{"formula": "CsLaMnTe3", "sg": "Cmcm, no. 63", "xc": "r2SCAN+rVV10", "average Bader charge of Cs [e]": 0.79, "average Bader charge of La [e]": 1.74, "average Bader charge of Mn [e]": 0.89, "average Bader charge of Te [e]": -1.14}
{"formula": "CsNaMg2As2", "sg": "P4mm, no. 99", "xc": "r2SCAN+rVV10", "average Bader charge of Cs [e]": 0.69, "average Bader charge of Na [e]": 0.83, "average Bader charge of Mg [e]": 1.57, "average Bader charge of As [e]": -2.34}
{"formula": "Nb12IrAl3", "sg": "Pmmm, no. 47", "xc": "r²SCAN", "average Bader charge of Nb [e]": 0.24, "average Bader charge of Ir [e]": -2.16, "average Bader charge of Al [e]": -0.26}
{"formula": "Cs2CeI4Cl2", "sg": "C2/m, no. 12", "xc": "r2SCAN+rVV10", "average Bader charge of Cs [e]": 0.85, "average Bader charge of Ce [e]": 1.98, "average Bader charge of I [e]": -0.58, "average Bader charge of Cl [e]": -0.67}
{"formula": "LaIrIn", "sg": "C2/m, no. 12", "xc": "r²SCAN", "average Bader charge of La [e]": 1.43, "average Bader charge of Ir [e]": -1.34, "average Bader charge of In [e]": -0.09}
{"formula": "CsZnTiOF5", "sg": "Imma, no. 74", "xc": "r²SCAN", "average Bader charge of Cs [e]": 0.95, "average Bader charge of Zn [e]": 1.54, "average Bader charge of Ti [e]": 2.46, "average Bader charge of O [e]": -1.14, "average Bader charge of F [e]": -0.76}
{"formula": "Sc3SnS6", "sg": "R-3, no. 148", "xc": "r²SCAN", "average Bader charge of Sc [e]": 1.88, "average Bader charge of Sn [e]": 1.47, "average Bader charge of S [e]": -1.18}
{"formula": "La8FeSn2", "sg": "C2/m", "xc": "r²SCAN", "average Bader charge of La [e]": 0.68, "average Bader charge of Fe [e]": -1.66, "average Bader charge of Sn [e]": -1.90}
{"formula": "Ir2Zn2B", "sg": "Cmcm, no. 63", "xc": "r²SCAN", "average Bader charge of Ir [e]": -0.63, "average Bader charge of Zn [e]": 0.50, "average Bader charge of B [e]": 0.25}
{"formula": "CsNpSe2", "sg": "P63/mmc", "xc": "r2SCAN+rVV10", "average Bader charge of Cs [e]": 0.77, "average Bader charge of Np [e]": 1.80, "average Bader charge of Se [e]": -1.28}
{"formula": "KNaZnS2", "sg": "C2/c, no. 15", "xc": "r2SCAN+rVV10", "average Bader charge of K [e]": 0.82, "average Bader charge of Na [e]": 0.83, "average Bader charge of Zn [e]": 0.91, "average Bader charge of S [e]": -1.28}
{"formula": "InAlSb2", "sg": "I-42d, no. 122", "xc": "r2SCAN+rVV10", "average Bader charge of In [e]": 0.53, "average Bader charge of Al [e]": 1.80, "average Bader charge of Sb [e]": -1.17}
{"formula": "CaSc3Pd4", "sg": "P4/mmm, no. 123", "xc": "r²SCAN", "average Bader charge of Ca [e]": 1.32, "average Bader charge of Sc [e]": 1.60, "average Bader charge of Pd [e]": -1.53}
{"formula": "Ru3Ir5", "sg": "Cmmm", "xc": "r²SCAN", "average Bader charge of Ru [e]": 0.29, "average Bader charge of Ir [e]": -0.18}
{"formula": "O-Ti2NbAl", "xc": "r²SCAN", "average Bader charge of Ti [e]": 0.82, "average Bader charge of Nb [e]": -0.70, "average Bader charge of Al [e]": -0.94}
{"formula": "YMn3(BO3)4", "sg": "R3, no. 146", "xc": "r2SCAN+U", "average Bader charge of Y [e]": 2.32, "average Bader charge of Mn [e]": 1.92, "average Bader charge of B [e]": 2.42, "average Bader charge of O [e]": -1.48}
{"formula": "Y2Ni3AuGa4", "sg": "P-4m2, no. 115", "xc": "r²SCAN", "average Bader charge of Y [e]": 1.75, "average Bader charge of Ni [e]": -0.68, "average Bader charge of Au [e]": -1.09, "average Bader charge of Ga [e]": -0.09}
{"formula": "Y3Pd4Si4", "sg": "Immm, no. 71", "xc": "r²SCAN", "average Bader charge of Y [e]": 1.71, "average Bader charge of Pd [e]": -0.83, "average Bader charge of Si [e]": -0.45}
{"formula": "PdCu6Zn2", "sg": "C2/m", "xc": "r²SCAN", "average Bader charge of Pd [e]": -0.52, "average Bader charge of Cu [e]": -0.02, "average Bader charge of Zn [e]": 0.31}
{"formula": "Sc6CP2Se3", "sg": "C2/m, no. 12", "xc": "r²SCAN", "average Bader charge of Sc [e]": 1.69, "average Bader charge of C [e]": -2.27, "average Bader charge of P [e]": -1.86, "average Bader charge of Se [e]": -1.38}
{"formula": "Bi3SnSe6", "sg": "P21/m, no. 11", "xc": "r2SCAN+rVV10", "average Bader charge of Bi [e]": 1.12, "average Bader charge of Sn [e]": 1.06, "average Bader charge of Se [e]": -0.73}
{"formula": "SrZnGa3", "sg": "I-4m2", "xc": "r²SCAN", "average Bader charge of Sr [e]": 1.36, "average Bader charge of Zn [e]": -0.13, "average Bader charge of Ga [e]": -0.41}
{"formula": "CaMnO3", "sg": "I4/mmm", "xc": "r2SCAN+U", "average Bader charge of Ca [e]": 1.62, "average Bader charge of Mn [e]": 2.03, "average Bader charge of O [e]": -1.21}
{"formula": "CsK2ScCl6", "sg": "R3, no. 146", "xc": "r2SCAN+rVV10", "average Bader charge of Cs [e]": 0.87, "average Bader charge of K [e]": 0.87, "average Bader charge of Sc [e]": 2.04, "average Bader charge of Cl [e]": -0.77}